Calculated properties

V3B4 (Immm), single-crystalline, (011) top surface, I ∥ [100], specularity parameter p = 0 at all surfaces / r²SCAN + a Boltzmann size-effect model (remark: not checked against measurements; its bulk resistivity comes from a calculation that missed its lab check) / ρ(295 K) of a square wire, w = h = 5 nm 24.2 uOhm cm / ρ(295 K) of a square wire, w = h = 10 nm 16.1 uOhm cm / ρ(295 K) of a square wire, w = h = 20 nm 12.1 uOhm cm
theta-CuGa2 (P4/mmm), (101) top surface, current in that plane and perpendicular to [010], single crystal with fully diffuse surfaces / r²SCAN + a Boltzmann size-effect model (remark: not checked against measurements; its bulk resistivity comes from a calculation that missed its lab check) / ρ(295 K) of a square wire, w = h = 5 nm 33.9 uOhm cm / ρ(295 K) of a square wire, w = h = 10 nm 21.2 uOhm cm / ρ(295 K) of a square wire, w = h = 20 nm 14.8 uOhm cm